First-principles data

Calculations on monoclinic Sn2PtS4Se2 (C2/m, monoclinic) ((100) plane strained biaxially by -0.5%) with HSE06+D3(BJ) yield a theoretical smallest valence-to-conduction band gap at the same k-point of 1.907 eV.
Calculations on cubic Cu3AsS4 (P-43m, cubic) (+1% strain applied along the [110] axis) with PET-OMat-S (machine-learned potential) yield a lowest optical phonon frequency at Γ (imaginary shown as negative) of 75.66 cm-1.
With DFT (r2SCAN), we obtain for orthorhombic V4NiPd intermetallic (Cmmm, orthorhombic) (remark: without LO-TO splitting) a highest Γ-point phonon frequency of 310 cm-1.
With r²SCAN+SOC, we obtain for orthorhombic Hf2V2C3N (Pmmm, orthorhombic) a D(E) averaged from about 0.2 eV below to about 0.2 eV above E_F of 0.377 states/eV per atom.